Computed values

Q: What does DFT (PBEsol) give for the (10-10) surface of NiAs-type NiTe in P63/mmc (10.3 Å film)?
A: The mean distance to the closest neighbouring atom is 2.577 Å, the slab thickness d between the centres of the outermost atoms is 9.068 Å and the minimum atomic pair distance r_min is 2.524 Å.

Q: What does DFT (PBE) give for the (11-20) trigonal Hg2SeTe surface in P3m1 (9.1-Å-thick slab)?
A: The mean distance to the closest neighbouring atom is 2.699 Å, the slab thickness d between the centres of the outermost atoms is 7.585 Å and the minimum atomic pair distance r_min is 2.638 Å.

Q: What does DFT (PBE) give for the (001) orthorhombic PdSi surface (6.2-Å-thick slab)?
A: The mean distance to the closest neighbouring atom is 2.434 Å, the slab thickness d between the centres of the outermost atoms is 4.985 Å and the minimum atomic pair distance r_min is 2.429 Å.

Task: estimate the DFT (PBEsol) result for the (010) orthorhombic Sc3CoC4 surface in Immm (10.7-Å-thick slab).
Answer: mean distance to the closest neighbouring atom 1.818 Å, slab thickness d between the centres of the outermost atoms 9.594 Å and minimum atomic pair distance r_min 1.336 Å

Q: What does DFT (PBEsol) give for the (010) orthorhombic HfTiGe2 surface in Amm2 (5.7-Å-thick slab)?
A: The mean distance to the closest neighbouring atom is 2.664 Å, the slab thickness d between the centres of the outermost atoms is 4.114 Å and the minimum atomic pair distance r_min is 2.597 Å.

Task: estimate the DFT (PBEsol) result for the (101) tetragonal CoPtSi4 surface in P4/mmm (12.8-Å-thick slab).
Answer: mean distance to the closest neighbouring atom 2.330 Å, slab thickness d between the centres of the outermost atoms 11.10 Å and minimum atomic pair distance r_min 2.269 Å

Q: What does DFT (PBEsol) give for the (111) face of purple plague (Al2Au) (17.3-Å-thick slab)?
A: The mean distance to the closest neighbouring atom is 2.585 Å, the slab thickness d between the centres of the outermost atoms is 15.37 Å and the minimum atomic pair distance r_min is 2.556 Å.

Task: estimate the DFT (PBEsol) result for the (10-10) trigonal Sn3SeTe2 surface in P-3m1 (15.1-Å-thick slab).
Answer: mean distance to the closest neighbouring atom 2.938 Å, slab thickness d between the centres of the outermost atoms 14.01 Å and minimum atomic pair distance r_min 2.788 Å

Task: estimate the DFT (PBE) result for the (001) monoclinic Fe4B3 surface in C2/c (3.7-Å-thick slab).
Answer: mean distance to the closest neighbouring atom 1.919 Å, slab thickness d between the centres of the outermost atoms 2.761 Å and minimum atomic pair distance r_min 1.774 Å

Q: What does DFT (r2SCAN) give for the (100) perovskite BaZrS3 surface in Pnma (14.2-Å-thick slab)?
A: The mean distance to the closest neighbouring atom is 2.597 Å, the slab thickness d between the centres of the outermost atoms is 13.42 Å and the minimum atomic pair distance r_min is 2.345 Å.

Task: estimate the DFT (PBEsol) result for a 2D sheet of Bi2Sb4Se9.
Answer: mean distance to the closest neighbouring atom 2.822 Å, distance between the outermost atomic planes 6.891 Å, a-axis lattice constant 6.998 Å, b-axis lattice constant 12.12 Å, mean nearest-neighbour (NN) distance of bismuth for a coordination number of 6 2.945 Å and mean nearest-neighbour (NN) distance of antimony for a coordination number of 6 2.880 Å

Task: estimate the DFT (PBEsol) result for the (001) orthorhombic Zr2TiN3 surface in Immm (14.1-Å-thick slab).
Answer: mean distance to the closest neighbouring atom 2.154 Å, slab thickness d between the centres of the outermost atoms 12.35 Å and minimum atomic pair distance r_min 2.053 Å

Q: What does DFT (LDA) give for the (010) orthorhombic WMo4 surface in Fmmm (4.4-Å-thick slab)?
A: The mean distance to the closest neighbouring atom is 2.536 Å, the slab thickness d between the centres of the outermost atoms is 2.086 Å and the minimum atomic pair distance r_min is 2.482 Å.

Q: What does DFT (PBEsol) give for the (010) orthorhombic WRuO4 surface in Cmmm (6.8-Å-thick slab)?
A: The mean distance to the closest neighbouring atom is 1.943 Å, the slab thickness d between the centres of the outermost atoms is 6.264 Å and the minimum atomic pair distance r_min is 1.936 Å.

Task: estimate the DFT (PBE) result for the (001) orthorhombic SrPtIn2 surface in Cmcm (8.0-Å-thick slab).
Answer: mean distance to the closest neighbouring atom 2.860 Å, slab thickness d between the centres of the outermost atoms 6.977 Å and minimum atomic pair distance r_min 2.773 Å

Q: What does DFT (PBEsol) give for the (11-20) rhombohedral La2SbBi surface in R-3m (4.6-Å-thick slab)?
A: The mean distance to the closest neighbouring atom is 3.082 Å, the slab thickness d between the centres of the outermost atoms is 2.474 Å and the minimum atomic pair distance r_min is 3.063 Å.

Task: estimate the DFT (PBEsol) result for a thin film exposing the (110) face of Co2Pd (around 7 Å thick, {100} surface in the parent cubic setting, substitutional Ir on the outermost Pd sites).
Answer: mean distance to the closest neighbouring atom 2.418 Å, distance between the outermost atomic planes 5.527 Å and nearest-neighbour separation between a substitutional atom and the host film 2.575 Å

Q: What does DFT (r2SCAN) give for the (0001) surface of Ga in R-3m (12.3 Å film)?
A: The mean distance to the closest neighbouring atom is 2.617 Å, the slab thickness d between the centres of the outermost atoms is 10.44 Å and the minimum atomic pair distance r_min is 2.446 Å.

Task: estimate the DFT (PBE) result for the (11-20) rhombohedral Li2Zn2PAs surface in R3m (8.3-Å-thick slab).
Answer: mean distance to the closest neighbouring atom 2.453 Å, slab thickness d between the centres of the outermost atoms 6.608 Å and minimum atomic pair distance r_min 2.364 Å

Q: What does DFT (PBE) give for the (010) surface of WMoGe2Si2 in Cm (6.6 Å film)?
A: The mean distance to the closest neighbouring atom is 2.581 Å, the slab thickness d between the centres of the outermost atoms is 5.160 Å and the minimum atomic pair distance r_min is 2.530 Å.

Task: estimate the DFT (PBEsol) result for the (11-20) surface of Co2Al in P-3m1 (4.0 Å film).
Answer: mean distance to the closest neighbouring atom 2.400 Å, slab thickness d between the centres of the outermost atoms 2.645 Å and minimum atomic pair distance r_min 2.385 Å

Task: estimate the DFT (PBE) result for the (11-20) rhombohedral InAlAsSb surface in R3m (6.6-Å-thick slab).
Answer: mean distance to the closest neighbouring atom 2.569 Å, slab thickness d between the centres of the outermost atoms 4.932 Å and minimum atomic pair distance r_min 2.442 Å

Task: estimate the DFT (r2SCAN) result for the (11-20) hexagonal PtAu surface in P-6m2 (8.3-Å-thick slab).
Answer: mean distance to the closest neighbouring atom 2.672 Å, slab thickness d between the centres of the outermost atoms 7.178 Å and minimum atomic pair distance r_min 2.584 Å

Task: estimate the DFT (PBE) result for the (0001) hcp Li surface (5.1-Å-thick slab).
Answer: mean distance to the closest neighbouring atom 2.918 Å, slab thickness d between the centres of the outermost atoms 2.334 Å and minimum atomic pair distance r_min 2.918 Å

Task: estimate the DFT (PBEsol) result for a thin film exposing the (10-10) face of Pd (ca. 9 Å thick, outermost palladium exchanged for rhodium).
Answer: mean distance to the closest neighbouring atom 2.642 Å, distance between the outermost atomic planes 6.834 Å and nearest-neighbour separation between a substitutional atom and the host film 2.642 Å

Q: What does DFT (PBEsol) give for the (100) monoclinic RuIr surface in C2/m (8.8-Å-thick slab)?
A: The mean distance to the closest neighbouring atom is 2.629 Å, the slab thickness d between the centres of the outermost atoms is 6.465 Å and the minimum atomic pair distance r_min is 2.625 Å.

Task: estimate the DFT (PBEsol) result for the (11-20) trigonal PbSiGe2 surface in P3m1 (8.3-Å-thick slab).
Answer: mean distance to the closest neighbouring atom 2.480 Å, slab thickness d between the centres of the outermost atoms 7.157 Å and minimum atomic pair distance r_min 2.381 Å

Q: What does DFT (PBE) give for the (10-10) surface of GaSe in P63/mmc (9.8 Å film)?
A: The mean distance to the closest neighbouring atom is 2.695 Å, the slab thickness d between the centres of the outermost atoms is 8.696 Å and the minimum atomic pair distance r_min is 2.651 Å.

Q: What does DFT (PBE) give for the (100) orthorhombic HfZrSi4 surface in Pmma (7.3-Å-thick slab)?
A: The mean distance to the closest neighbouring atom is 2.528 Å, the slab thickness d between the centres of the outermost atoms is 5.757 Å and the minimum atomic pair distance r_min is 2.391 Å.

Task: estimate the DFT (r2SCAN) result for the (100) surface of CaLaAlO4 in I4mm (5.6 Å film).
Answer: mean distance to the closest neighbouring atom 2.012 Å, slab thickness d between the centres of the outermost atoms 3.986 Å and minimum atomic pair distance r_min 1.791 Å

Task: estimate the DFT (PBEsol) result for the (110) surface of CaHfIrZn in F-43m (7.0 Å film).
Answer: mean distance to the closest neighbouring atom 2.728 Å, slab thickness d between the centres of the outermost atoms 6.816 Å and minimum atomic pair distance r_min 2.572 Å

Task: estimate the DFT (PBEsol) result for the (001) surface of YNbO4 in P2/c (13.1 Å film).
Answer: mean distance to the closest neighbouring atom 1.943 Å, slab thickness d between the centres of the outermost atoms 12.59 Å and minimum atomic pair distance r_min 1.824 Å